Calculated properties

hexagonal B3O6Sc [P6_3/m] | r2SCAN | electronic part of the relative permittivity at the r²SCAN level 2.54
LiAsSe2 [R-3] | r2SCAN | electronic part of the relative permittivity at the r²SCAN level 6.99
rhombohedral F6PbPt [R-3] | r2SCAN | electronic part of the relative permittivity at the r²SCAN level 3.47
Au2TeS [Pmn21] | r2SCAN | electronic part of the relative permittivity at the r²SCAN level 10.87
monoclinic B2F7Na [C2] | r2SCAN | electronic part of the relative permittivity at the r²SCAN level 1.64
trigonal BiI3Se2Sn2 [P3m1] | r2SCAN | electronic part of the relative permittivity at the r²SCAN level 10.44
K2PdO2 [Immm] | r2SCAN | electronic part of the relative permittivity at the r²SCAN level 4.03
cubic Br6K2Se [Fm-3m] | r2SCAN | electronic part of the relative permittivity at the r²SCAN level 4.48
monoclinic O4ThZr [P2/c] | r2SCAN | electronic part of the relative permittivity at the r²SCAN level 4.57
monoclinic LaOScSe2 [P2_1/m] | r2SCAN | electronic part of the relative permittivity at the r²SCAN level 6.49
tetragonal F4O4Si3 [I-42d] | r2SCAN | electronic part of the relative permittivity at the r²SCAN level 1.82
Ag3Al2Te4I [I-4m2] | r2SCAN | electronic part of the relative permittivity at the r²SCAN level 6.86
anti-Ruddlesden–Popper As2Ca4O [I4/mmm] | r2SCAN | electronic part of the relative permittivity at the r²SCAN level 6.93
orthorhombic Cu3PS3Se [Pmn2_1] | r2SCAN | electronic part of the relative permittivity at the r²SCAN level 9.30
Tl3BiS3 [R3m] | r2SCAN | electronic part of the relative permittivity at the r²SCAN level 9.76
CsZnPO4 [Pna21] | r2SCAN | electronic part of the relative permittivity at the r²SCAN level 2.59